Simulation summary

At the r²SCAN level, Sn_Al (site 1 of 4) in NiCu₅Al₄ (P3m1, no. 156) (8.33% Sn doping) (remark: doubtful: the cells may be in different spin or electronic states, so their differences needn't come from the stated change) shows a density of states within about 0.4 eV of the Fermi level of 0.435 states/eV per atom.
At the HSE06+D3(BJ) level, vanadium substituting for Ta (site 2 of 2) in Ta₂WMoSe₈ (P3m1, no. 156) (1 in every 6 substituted) (remark: doubtful: the cells may be in different spin or electronic states, so their differences needn't come from the stated change) shows a density of states within about 0.4 eV of the Fermi level of 0.098 states/eV per atom, a spin polarisation near the Fermi level of -38.71 % and a net spin moment of the cell of 5.675 μB.